Computed values

When ScNiAs [P63mc] is calculated with DFT (r2SCAN), the reflectance (450 nm) is 48 %, the reflectance (550 nm) is 51 %, the reflectance (633 nm) is 50 % and the reflectance (650 nm) is 50 %.

When GaPd5Mg4 [No. 123] is calculated with DFT (r2SCAN), the reflectance (450 nm) is 46 %, the reflectance (550 nm) is 62 %, the reflectance (633 nm) is 71 % and the reflectance (650 nm) is 72 %.

When In5Mg4Ca [No. 123] is calculated with DFT (r2SCAN), the reflectance (450 nm) is 71 %, the reflectance (550 nm) is 74 %, the reflectance (633 nm) is 74 % and the reflectance (650 nm) is 75 %.

When Sn4CuRh [No. 140] is calculated with DFT (r2SCAN), the reflectance (450 nm) is 62 %, the reflectance (550 nm) is 62 %, the reflectance (633 nm) is 63 % and the reflectance (650 nm) is 64 %.

When Ga3RhLa2 [No. 8] is calculated with DFT (r2SCAN), the reflectance (450 nm) is 53 %, the reflectance (550 nm) is 54 %, the reflectance (633 nm) is 55 % and the reflectance (650 nm) is 55 %.

When AuTa [No. 129] is calculated with DFT (r2SCAN), the reflectance (450 nm) is 58 %, the reflectance (550 nm) is 59 %, the reflectance (633 nm) is 55 % and the reflectance (650 nm) is 55 %.

When Ti4Sb2P [Pbam] is calculated with DFT (r2SCAN), the reflectance (450 nm) is 42 %, the reflectance (550 nm) is 48 %, the reflectance (633 nm) is 49 % and the reflectance (650 nm) is 49 %.

We ran DFT (r2SCAN) on Pd2CaGe [No. 63] and found that its reflectance (450 nm) is 48 %, its reflectance (550 nm) is 53 %, its reflectance (633 nm) is 58 % and its reflectance (650 nm) is 59 %.

When In7Au3La [No. 167] is calculated with DFT (r2SCAN), the reflectance (450 nm) is 65 %, the reflectance (550 nm) is 67 %, the reflectance (633 nm) is 68 % and the reflectance (650 nm) is 69 %.

We ran r²SCAN+rVV10 on CuIrBa2N [No. 123] and found that its reflectance (450 nm) is 45 %, its reflectance (550 nm) is 47 %, its reflectance (633 nm) is 46 % and its reflectance (650 nm) is 46 %.

We ran r²SCAN+rVV10 on Sn4SbTe2S [No. 10] and found that its reflectance (450 nm) is 71 %, its reflectance (550 nm) is 71 %, its reflectance (633 nm) is 70 % and its reflectance (650 nm) is 70 %.

When Sr3Pd2Zn4 [C2/m] is calculated with DFT (r2SCAN), the reflectance (450 nm) is 55 %, the reflectance (550 nm) is 62 %, the reflectance (633 nm) is 61 % and the reflectance (650 nm) is 61 %.

When Ti3B3N [No. 63] is calculated with DFT (r2SCAN), the reflectance (450 nm) is 50 %, the reflectance (550 nm) is 55 %, the reflectance (633 nm) is 54 % and the reflectance (650 nm) is 53 %.

When CaLa2HfAs4 [P2/m] is calculated with r²SCAN+rVV10, the reflectance (450 nm) is 34 %, the reflectance (550 nm) is 37 %, the reflectance (633 nm) is 38 % and the reflectance (650 nm) is 38 %.

When Au8Pt [No. 139] is calculated with DFT (r2SCAN), the reflectance (450 nm) is 52 %, the reflectance (550 nm) is 59 %, the reflectance (633 nm) is 66 % and the reflectance (650 nm) is 68 %.

We ran DFT (r2SCAN) on In2Zr2Mg [No. 127] and found that its reflectance (450 nm) is 48 %, its reflectance (550 nm) is 45 %, its reflectance (633 nm) is 52 % and its reflectance (650 nm) is 53 %.

When Cu6CaAs2 [No. 123] is calculated with DFT (r2SCAN), the reflectance (450 nm) is 41 %, the reflectance (550 nm) is 54 %, the reflectance (633 nm) is 54 % and the reflectance (650 nm) is 54 %.

We ran DFT (r2SCAN) on Al3Ag2Ba [No. 12] and found that its reflectance (450 nm) is 63 %, its reflectance (550 nm) is 61 %, its reflectance (633 nm) is 64 % and its reflectance (650 nm) is 66 %.

We ran DFT (r2SCAN) on Sr3Zn3Bi [P63/m] and found that its reflectance (450 nm) is 48 %, its reflectance (550 nm) is 51 %, its reflectance (633 nm) is 55 % and its reflectance (650 nm) is 56 %.

When Y6Ge2AsSe3 [No. 12] is calculated with r²SCAN+rVV10, the reflectance (450 nm) is 32 %, the reflectance (550 nm) is 33 %, the reflectance (633 nm) is 35 % and the reflectance (650 nm) is 35 %.

When Mg5Au3Sn [P63/mcm] is calculated with DFT (r2SCAN), the reflectance (450 nm) is 77 %, the reflectance (550 nm) is 81 %, the reflectance (633 nm) is 83 % and the reflectance (650 nm) is 83 %.

We ran DFT (r2SCAN) on Ga2AgPtSr [No. 129] and found that its reflectance (450 nm) is 65 %, its reflectance (550 nm) is 64 %, its reflectance (633 nm) is 67 % and its reflectance (650 nm) is 66 %.

We ran DFT (r2SCAN) on Hf2Rh5AlB2 [P4/mbm] and found that its reflectance (450 nm) is 44 %, its reflectance (550 nm) is 49 %, its reflectance (633 nm) is 51 % and its reflectance (650 nm) is 52 %.

When Sc8AsP3Te4 [No. 166] is calculated with DFT (r2SCAN), the reflectance (450 nm) is 32 %, the reflectance (550 nm) is 33 %, the reflectance (633 nm) is 35 % and the reflectance (650 nm) is 35 %.

We ran DFT (r2SCAN) on HfNi5 [P6/mmm] and found that its reflectance (450 nm) is 59 %, its reflectance (550 nm) is 63 %, its reflectance (633 nm) is 64 % and its reflectance (650 nm) is 65 %.

When ZnPt2Ba2 [No. 71] is calculated with DFT (r2SCAN), the reflectance (450 nm) is 42 %, the reflectance (550 nm) is 43 %, the reflectance (633 nm) is 42 % and the reflectance (650 nm) is 42 %.

We ran DFT (r2SCAN) on Pt3Ge [Cmcm] and found that its reflectance (450 nm) is 53 %, its reflectance (550 nm) is 57 %, its reflectance (633 nm) is 58 % and its reflectance (650 nm) is 58 %.

We ran DFT (r2SCAN) on In2Au4La [No. 139] and found that its reflectance (450 nm) is 62 %, its reflectance (550 nm) is 66 %, its reflectance (633 nm) is 67 % and its reflectance (650 nm) is 66 %.

We ran DFT (r2SCAN) on Zn8IrMg3 [No. 160] and found that its reflectance (450 nm) is 63 %, its reflectance (550 nm) is 66 %, its reflectance (633 nm) is 65 % and its reflectance (650 nm) is 65 %.

We ran DFT (r2SCAN) on Ni2Pt [Immm] and found that its reflectance (450 nm) is 69 %, its reflectance (550 nm) is 69 %, its reflectance (633 nm) is 72 % and its reflectance (650 nm) is 72 %.

We ran DFT (r2SCAN) on thiospinel Ir2CuS4 and found that its reflectance (450 nm) is 36 %, its reflectance (550 nm) is 36 %, its reflectance (633 nm) is 33 % and its reflectance (650 nm) is 32 %.

We ran DFT (r2SCAN) on V2MoCr2 [R-3m] and found that its reflectance (450 nm) is 58 %, its reflectance (550 nm) is 61 %, its reflectance (633 nm) is 60 % and its reflectance (650 nm) is 60 %.